Computed values

interstitial oxygen close to the interface between Al2O3 and Al0.25Ga0.75N(0001), 5.9 Å into the Al0.25Ga0.75N from interface 1, the Ga face, (0001), of Al0.25Ga0.75N against Al2O3, bonded to 1 Al + 3 Ga at charge +2, bonded to 1 Al + 2 Ga at charge -2; HSE (remark: one site in one model); total spin magnetisation in charge state 0 0.00 μ_B; shortest bond length of the O atom, to N, charge state 0 1.447 Å; IAO atomic charge of O for the defect in charge state 0 -0.52 e
an As dangling bond (backed by one As, one Ga and one In) with added Br near the interface of Al2O3 on As-terminated In0.5Ga0.5As(001), 0.9 Å into the In0.5Ga0.5As from interface 1, the upper As-terminated (001) face of In0.5Ga0.5As against Al2O3; HSE (remark: one site in one model; the passivant also bonds to other atoms); total spin magnetisation in charge state 0 0.00 μ_B; shortest bond length of the Br atom, to As, charge state 0 2.371 Å; IAO atomic charge of Br for the defect in charge state 0 -0.07 e
a Ge vacancy near the interface of Al2O3 on Ge(001), 4.7 Å into the Ge from interface 1, the upper (001) face of Ge against Al2O3, at a site bonded to 4 Ge; HSE (remark: one site in one model); total spin magnetisation in charge state -1 1 μ_B; shortest Ge-Ge distance across the vacancy in charge state -1 3.22 Å; largest Hirshfeld atomic magnetic moment, on Ge, in charge state -1 0.15 μ_B
oxygen vacancy near the HfO2/GaAs(110) interface, 2.0 Å into amorphous HfO2 from interface 1, the upper GaAs(110) face against HfO2, site bonded to 3 Hf; HSE (remark: one site in one model); total spin magnetisation in charge state -1 1 μ_B; shortest Hf-Hf distance across the vacancy in charge state -1 3.12 Å; largest Hirshfeld atomic magnetic moment, on Hf, in charge state -1 0.44 μ_B